- RbLi2CrO4 [I-42m], spins alternating (001) planes: HSE06 magnetic moment 0.00 μB per atom
- BaMn2NP [#63]: PBEsol (remark: not the ground state) magnetic moment 0.50 μB per atom
- CaInVF6 [#149], -1% uniaxial strain along [0001]: PBEsol magnetic moment 0.22 μB per atom
- V2AgO6 [P-1], at 6 GPa: r²SCAN magnetic moment 0.02 μB per atom